Formula  Symmetry  System  Functional  Remark  d_min(Pd–O), q = +4 [Å]  d_min(Pd–O), q = +3 [Å]  d_min(Pd–O), q = +2 [Å]  d_min(Pd–O), q = +1 [Å]  d_min(Pd–O), q = 0 [Å]
ferroelectric LiNbO3  R3c  interstitial Pd  hybrid DFT (HSE06)  the guest may have taken a host atom's site; this charge state isn't settled  1.96  2.00  2.17  2.15  2.05